PBEsol predicts that the (100) monoclinic Pd4AgSn surface (C2/m, #12) (8.4 Å thick film) has a work function of 4.57 eV.

PBEsol predicts that orthorhombic Ga2AlAs2Sb (Imm2, #44) has an atomic volume of 24.6 Å³ per atom.

r2SCAN predicts that neutral hydrogen in an interstitial position (H_i) in trigonal InMnGaF6 (P312, #149) (27-atom supercell, elemental reference states) has a formation energy E_f of 2.12 eV.

PBEsol predicts that trigonal In2Al2N3P (P3m1, #156) has a DOS near E_F (about ±0.2 eV) of 0.208 states/eV per atom.

SevenNet-0 (machine-learned potential) gives the (001) tetragonal Li2O surface (P42/mnm, #136) (10.7 Å thick film) a specific surface energy of 1.04 J/m^2.

r2SCAN predicts that Mo substituting for Ag in Ag2O3 (Fdd2) (1 in 12) has a cell length a of 10.62 Å, a lattice parameter b of 13.11 Å, a lattice parameter c of 3.635 Å, a mean dopant-site bond length (CN = 4) of 1.907 Å and a lattice volume change on a per-atom basis of 1.307 %.

HSE06 predicts that the (11-20) trigonal BaMnP2S8 surface (P-3, #147) (8.7 Å thick film) (remark: doubtful: the gap is so narrow that the bands may be crossed or inverted) has a calculated band gap of 0.12 eV.

HSE06 predicts that a neutral missing potassium atom (v_K) in monoclinic KC2N2I (C2/m, #12) (24 atoms/cell) has a calculated largest spacing between adjacent energy levels near the Fermi level of 5.674 eV, a calculated electronic gap between occupied and empty levels of 0.000 eV, a net magnetic moment of the simulation cell (spin only) of 1 μB and a largest single-site spin moment (m_max) of 0.133 μB.

MS-B86bl predicts that L12-ordered AgCu3 (remark: doubtful: it includes the strain energy of another functional's geometry) has a ΔE_f of 0.08 eV atom⁻¹.

PBEsol gives the (110) surface of Sr2CaIn2As4 (C2/m) (8.1 Å film) an average distance from each atom to its closest neighbor of 2.726 Å, a film thickness (nucleus to nucleus) of 7.513 Å and a closest atom–atom distance of 2.484 Å.

PET-OMAD-S (machine-learned potential) gives triclinic Mg2SiGePAs3 (P1, #1) an atomic volume of 23.3 Å³ per atom.

r2SCAN gives neutral hafnium on the zirconium site (Hf_Zr) (site 2 of 3) in orthorhombic HfZr3 (Pmm2, #25) (32 atoms/cell) a mean radial shift ⟨Δr⟩ of the defect's first neighbours (negative if inward) of -0.011 Å and a largest host-atom relaxation distance of 0.013 Å.

HSE06 predicts that tetragonal CdHgS2 (P4/mmm, #123) (remark: doubtful: it includes the strain energy of another functional's geometry) has a mixing enthalpy with respect to Fm-3m CdS and Fm-3m HgS of 3.264 meV per atom.

HSE06 gives cubic PuPd2 (Fd-3m, #227) a DOS near E_F (about ±0.4 eV) of 0.886 states/eV per atom, a spin polarization near the Fermi level of 65.03 % and a largest single-site spin moment (m_max) of 5.400 μB.

r2SCAN gives hexagonal BaAlGa3O7 (P63, #173) an electron effective mass of 0.35 m0.

MACE-MPA-0 (machine-learned potential) gives YLuGe2O7 (C2) a Hill-averaged shear modulus G_H of 46.47 GPa, a VRH Young's modulus of 124.2 GPa, a maximum zone-centre vibrational frequency of the computational cell of 851.3 cm-1, a mixing enthalpy with respect to C2/m Lu2Ge2O7 and C2/m Y2Ge2O7 of -3.327 meV per atom, a Poisson's ratio ν_H in the Hill approximation of 0.336 and a polycrystalline longitudinal sound velocity of 5.799 km s⁻¹.

r2SCAN gives the (100) tetragonal V2MoO6 surface (P42/mnm, #136) (7.0 Å thick film) a specific surface energy of 0.64 J/m^2.

r2SCAN predicts that the (010) monoclinic Hg2ZnTe3 surface (Cc, #9) (6.8 Å thick film) has a calculated direct gap E_g,dir of 1.294 eV.

LDA predicts that the (11-20) surface of InGa4AsSb4 (R3m) (4.3 Å film) has an ionization potential (IP) of 5.03 eV.

rSCAN gives HfTaAl4 (F-43m) a DOS near E_F (about ±0.4 eV) of 0.429 states/eV per atom.

PBEsol predicts that silicon on the aluminum site (Si_Al) in monoclinic CaAu8Al4 (C2/m, #12) (1 in every 8 substituted) has a substitutional energy of 1.01 eV.

r2SCAN gives orthorhombic FeCo4Pd6Cu (Pmm2, #25) a total magnetic moment per atom of 1.12 Bohr magnetons per atom.

HSE12 gives the (110) monoclinic Co2Pd3Ni4 surface (C2/m, #12) (10.2 Å thick film) a DOS near E_F (about ±0.2 eV) of 0.196 states/eV per atom, a spin polarization near the Fermi level of 7.29 % and a largest single-site spin moment (m_max) of 2.464 μB.

r2SCAN gives the (110) cubic CaAg2In surface (Fm-3m, #225) (7.3 Å thick film) a specific surface energy of 0.73 J/m^2.